Ga3NPAs (space group P3m1), (11-20) surface, 7.5 Å film / DFT (PBE) / conduction band minimum below the vacuum level: 4.3 eV
Si3GeC2 (space group P21) / optB86b-vdW (remark: doubtful: it includes the strain energy of another functional's geometry) / mixing energy relative to SiGe and SiC in the Cmc21 structure: -72.40 meV atom⁻¹
B3NP2 (space group Imm2), neutral antisite B on the P sublattice (BP), 30-atom cell / LAK / theoretical energy of the lowest unoccupied state relative to the highest occupied state: 0.419 eV
InGa4PSb4 (space group Cm), (010) surface, 6.4 Å film / DFT (PBEsol) / mean nearest-neighbour (NN) spacing: 2.550 angstrom / z_max − z_min of the slab's atomic positions: 5.049 angstrom / shortest interatomic distance: 2.324 angstrom